| crystal | symmetry | theory | calculated band gap [eV] |
|---|---|---|---|
| Co4MnS8 | C2/m | HSE06 | 0.00 |
| C6H6CdN4O4 | P-1 | HSE06 | 3.58 |